Within DFT-PBEsol, GaB2Sb3 in P3m1, no. 156 (remark: without LO-TO splitting) is found to have a maximum zone-center phonon frequency (no LO-TO splitting) of 571 1/cm.
Within PET-OMat-S (machine-learned potential), VFe4AlSi2 in R-3m, no. 166 (remark: without LO-TO splitting) is found to have a maximum zone-center phonon frequency (no LO-TO splitting) of 376 1/cm.
Within DFT-r2SCAN, ScGa6AlN8 in P-42m, no. 111 (remark: without LO-TO splitting) is found to have a maximum zone-center phonon frequency (no LO-TO splitting) of 757 1/cm.
ZrPtGa in P63/mmc, no. 194 was studied in DFT-HSE06 (remark: without LO-TO splitting), where its maximum zone-center phonon frequency (no LO-TO splitting) equals 252 1/cm.